Computed values

LiLa4Cd3 (space group I4/mmm) / r2SCAN / magnetic moment per atom 0.18 μB/atom
Sc3MnCo8 (space group R3m) / r2SCAN / magnetic moment per atom 1.19 μB/atom
Co2Zn (space group P-3m1) / r2SCAN / magnetic moment per atom 0.00 μB/atom
Sc3O (space group P6_322) / r2SCAN / magnetic moment per atom 0.00 μB/atom
KTl2Cu2F7 (space group I4/mmm) / r2SCAN / magnetic moment per atom 0.00 μB/atom
PbAmI4 (space group C2/m) / r2SCAN+rVV10 / magnetic moment per atom 0.00 μB/atom
Tl2MgNpS4 (space group P2/m) / r2SCAN+rVV10 / magnetic moment per atom 0.00 μB/atom
Hf2MnCoIr2Al2 (space group P-4m2) / r2SCAN / magnetic moment per atom 0.25 μB/atom
Fr3NaMn2Cl8 (space group P-3m1) / r2SCAN+U+rVV10 / magnetic moment per atom 0.00 μB/atom
Fr4Mn3F10 (space group I4/mmm) / r2SCAN+U / magnetic moment per atom 0.00 μB/atom
RbAgAuBr6 (space group P1) / r2SCAN+rVV10 / magnetic moment per atom 0.11 μB/atom
RbNa2TiF6 (space group Pnnm) / r2SCAN+U / magnetic moment per atom 0.10 μB/atom
HfTi6Mn2 (space group C2/m) / r2SCAN / magnetic moment per atom 0.00 μB/atom
Tl2PuO2Cl4 (space group C2/m) / r2SCAN+rVV10 / magnetic moment per atom 0.22 μB/atom
Y2Ag2NpS6 (space group C2/m) / r2SCAN / magnetic moment per atom 0.00 μB/atom
La3N2Se (space group Cmcm) / r2SCAN / magnetic moment per atom 0.15 μB/atom